DFT results

InGaZnO4 in P2/m, Ag on Ga's site, Ga and Zn ordered in rows, charge -1, spin 1/2, about Cs symmetry, nucleus: O with 1 Ag at 2.09 Å and 3 In at 2.16 to 2.19 Å, 2.09 Å from the atom with the most spin by HSE06 -> atomic p spin population ρ_p (PAW sphere) 0.101 electrons
beta-trisilicon tetranitride in P63/m, substitutional iron on the silicon site (Fe(Si)), charge 0, spin 2, about Cs symmetry, nucleus: N with 2 Si at 1.73 Å and 1 Fe at 1.83 Å, 1.83 Å from the atom with the most spin by PBEsol on HSE06 geometries (remark: the ground state is unsure) -> ¹⁴N isotropic hyperfine coupling constant 3.23 MHz, ¹⁴N anisotropic hyperfine constant b (A∥ = a + 2b) 1.91 MHz, ¹⁴N NQCC -1.26 MHz, local spin population from Voronoi analysis 0.201 electrons
(001)-oriented TiO2/SnO2 superlattice in the rutile structure, repeated bilayer of 3 and 3 cation planes, free of stress, Amm2, ideal rutile basis ordered so that a ≤ b by LDA (remark: the same calculation in PBEsol on the r2SCAN+rVV10 structure missed its lab check) -> a-axis high-frequency permittivity ε_∞ 5.59, optical dielectric constant along the b axis 5.59, optical dielectric constant along the c axis 6.18
wurtzite GaN with Mg on 25% of the cation sites and Zr on 25% of the cation sites, stress-free, one quasi-random Ga24Mg12Zr12N48 cell by HSE06 (remark: this method missed its lab check) -> calculated band gap (counting any defect levels) 3.0 eV
Al interstitial in amorphous SiOCN with an H content of 11%, Fermi level at the middle of the band gap by r²SCAN (remark: not checked against measurements; the glass is a bond-switching model) -> thermodynamically stable charge state 1 e
a shorted capacitor of wurtzite Al0.75Y0.25N (0001) between Ta-ended TaN(111) electrodes, 8 cation planes thick, ordered alloy with zigzag chains of the rarer cation, rock-salt TaN strained to fit the film, abrupt single-domain model by PBEsol on r2SCAN+rVV10 geometries (remark: the same calculation in HSE06 missed its lab check; the electrode is strained by up to 7.8%; an electrode reconstructed) -> n-type Schottky barrier with polarisation pointing away from the interface 0.74 eV, Schottky barrier for electrons Φ_Bn (P toward the contact) 1.11 eV, φ_Bp at the interface where P points from the electrode into the film 1.99 eV, hole SBH at the interface on the head side of the polarization vector 1.62 eV
coherent, periodic multilayer of rock-salt-type MgO and BeO with layers parallel to (110), 5/1 cation-layer stacking, stress-free, Pm symmetry by r2SCAN+rVV10 (remark: not checked against measurements) -> calculated band gap 5.7 eV
disordered RuO2 layer on Ru(0001), with 3.8 OH per nm² (a model of ruthenium's native oxide), reaction MoCl5 → MoCl4* + Cl* at a full inhibitor layer of acetic acid (bound by AcOH + OH* → C2H3O2* + H2O; 3.8 per nm²), 1.57 nm² cell by optB88-vdW//r2SCAN+rVV10 (remark: not checked against measurements; its electronic state is in doubt; one patch of a glass that a learned potential made; other bonds change too) -> ΔE‡ relative to the separated reactants -1.24 eV, TS energy on the inhibited surface relative to that on the uninhibited surface, each at its best site 0.76 eV, reaction energy from the separated reactants to the adsorbed products -1.78 eV
Ni (nickel), copper–vacancy pair moving on the nickel sublattice, path: the lowest for long-range travel by RPBE (remark: a rival form or path lies close; this method missed its lab check) -> lowest principal value of the elastic dipole difference, saddle point minus orientation-averaged ground state (positive = expansive) -0.8 eV, ΔP_2 (ΔP_1 ≤ ΔP_2 ≤ ΔP_3), principal values of the saddle-point elastic dipole minus the orientation-averaged ground-state dipole, positive = expansive -0.1 eV, largest eigenvalue of ΔP_ij = P_ij(saddle) − ⟨P_ij(ground state)⟩ averaged over orientations (positive for lattice expansion) 7.2 eV
H-transfer step from adsorbed CH3CH2C(C)O to the Mo(321) surface, CH3CH2C(C)O* → CH3CHC(C)O* + H* by RPBE//rev-vdW-DF2 (remark: not checked against measurements) -> reaction energy at infinite separation of the adsorbed species 0.04 eV
Ge (germanium), substitutional silver (Ag(Ge)), total magnetic moment 1 μB for q = -2 and 0 μB for q = -3 by HISS (remark: from an extrapolated curve; such barriers missed their lab check, and real ones can be far lower) -> classical barrier for hole capture at charge state -3 (configuration-coordinate diagram) 1.64 eV
the gas-phase dissociative ionization e⁻ + SiHMeCl → SiHCl + CH3⁺ + 2 e⁻ by PBE0-D3(BJ)//ωB97X-D3(BJ) (remark: not checked against measurements) -> minimum energy thermochemically required for the reaction at 0 K 12.60 eV
gas-phase dissociative electron attachment e⁻ + SiH3(NEt2) → SiH3 + NEt2⁻ by CCSD(T)//ωB97X-D3(BJ) (remark: not checked against measurements) -> minimum energy thermochemically required for the reaction at 0 K 3.05 eV
Ge_2Si≡Ge• near SiO2 on relaxed Si0.25Ge0.75(001), within Si0.25Ge0.75, 0.5 Å from interface no. 2 by HISS (remark: one site in one model; the same calculation in HSE06 failed its lab check on Si and SiC) -> E(0/-1) − E_V, with E_V of Si0.25Ge0.75 0.63 eV
3-layer stack of InSe in AbbA CaaC AbbA stacking, stacking order: bottom → top, anions: uppercase, doping: symmetric dual gate, carrier temperature: 300 K, geometry: fixed by r2SCAN+rVV10 (remark: not checked against measurements) -> fraction of the doped electrons in layer 1 from the bottom at n = 1×10¹³ cm⁻² 0.31, fraction of the doped electrons in layer 2 from the bottom at n = 1×10¹³ cm⁻² 0.37, fraction of the doped electrons in layer 3 from the bottom at n = 1×10¹³ cm⁻² 0.31, fraction of the doped electrons in layer 1 from the bottom at n = 3×10¹³ cm⁻² 0.33, fraction of the doped electrons in layer 2 from the bottom at n = 3×10¹³ cm⁻² 0.33, fraction of the doped electrons in layer 3 from the bottom at n = 3×10¹³ cm⁻² 0.33
CoAl (cobalt monoaluminide) in Pm-3m, unsupported (110) film with a thickness of 0.8 nm, made, slab of 4 atomic layers, ordered F adlayer (8.9 atoms/nm²) on the top surface, 300 K, transport along [1-10] by RPBE on rescaled PBEsol geometries (remark: not checked against measurements) -> Sharvin conductance per unit width 4.60 G₀/nm, ballistic conductance per unit cross-sectional area 0.438 ×10¹⁵ S/m², conductance per unit cross section relative to bulk in the ballistic limit 1.05, conductivity ratio σ/σ_bulk assuming equal, constant relaxation times 0.436, ballistic conductance relative to the clean film along the same crystal direction 0.799
a free-standing (001) film of 8 cation layers cut from monoclinic (P21/c) ZrO2, with 2 × (O replaced by 2 F) on each face per 27 Å² cell by r2SCAN+rVV10 (remark: not checked against measurements) -> average Bader charge on the cations of cation plane 1, counting inwards from the surface (mean of the two sides) 2.77 e, average Bader charge on the cations of cation plane 2, counting inwards from the surface (mean of the two sides) 2.67 e, average Bader charge on the cations of cation plane 3, counting inwards from the surface (mean of the two sides) 2.67 e, average Bader charge on the cations of cation plane 4, counting inwards from the surface (mean of the two sides) 2.67 e
gas-phase reaction CuCp(SMe2) → CuCp + Me2S by a collision-limit estimate on ωB97M-V//PBE0-D3(BJ) (remark: not checked against measurements) -> upper bound on log10(k∞/s⁻¹) at 200 °C 0.8, upper bound on log10(k∞/s⁻¹) at 300 °C 3.7, upper bound on log10(k∞/s⁻¹) at 400 °C 5.7
reaction Cu(iPr-amd)* → Cu(CH3CH(CH3)NC(CH3)NC(CH3)CH3)* + H* on Cu(111), iPr-amd: N,N'-diisopropylacetamidinate by harmonic transition-state theory on rev-vdW-DF2 (remark: this method missed its lab check on barriers) -> log10 k_fwd (s⁻¹) at 200 °C 6.9, log10 k_fwd (s⁻¹) at 300 °C 8.0, log10 k_fwd (s⁻¹) at 400 °C 8.9, log10 of the reverse reaction rate per site in s⁻¹ at unit coverages and 300 °C 5.1, log10 of the reaction probability per gas-surface collision at 300 °C 0.0
elementary step CH2OH* → CHOH* + H* over the silicon-terminated (021) facet of C49-phase TiSi2 (axis convention a < c < b) by rev-vdW-DF2 (remark: this method missed its lab check) -> forward activation barrier from the adsorbed reactant 1.01 eV
an isolated pair of neutral He and Hf atoms, lowest electronic state found, relative to the separate atoms by scalar-relativistic r2SCAN (remark: not checked against measurements; lacks spin-orbit coupling, which matters here) -> interatomic potential at 3.25 Å 0.077 eV
first transition state for Sn–O bond cleavage in Sn(OH)2F-OSn(OH)3 (SnO2 cluster model) by HF in water, 3 further explicit waters, etchant at 1 mol/L, a path on which the metal first binds the new group; at this point: Sn-F forms and 2 H transfers by B3LYP-D4/C-PCM -> interatomic distance r(Sn-O) for the bond to the departing group 2.149 angstrom, imaginary-mode frequency ν_i (magnitude) 57 cm-1, length of the forming Sn–F bond 3.090 angstrom, angle of the bond being formed to the leaving-group bond 78 °
isolated neutral Kr–Zr atom pair, lowest-energy state found, zero impact parameter, as a function of c.m. collision energy by scalar-relativistic PBE0 (remark: not checked against measurements) -> distance of closest approach r_0 at E = 1 eV 2.372 angstrom, distance of closest approach r_0 at E = 3 eV 2.111 angstrom, distance of closest approach r_0 at E = 10 eV 1.794 angstrom, distance of closest approach r_0 at E = 30 eV 1.495 angstrom, distance of closest approach r_0 at E = 100 eV 1.175 angstrom, distance of closest approach r_0 at E = 300 eV 0.894 angstrom
SiClI2_ad → SiI2_ad + Cl_ad on PtSi (011) (Si-terminated, axes b < a < c) by harmonic transition-state theory on r2SCAN+rVV10//rev-vdW-DF2 (remark: the same calculation in rev-vdW-DF2 missed its lab check on barriers; a bond is so stretched that an adsorbate may be little more than its pieces; an earlier saddle may be higher; further bonds break past the saddle) -> log10 k_fwd (s⁻¹) at 200 °C 12.0, log10 k_fwd (s⁻¹) at 300 °C 12.1, log10 k_fwd (s⁻¹) at 400 °C 12.1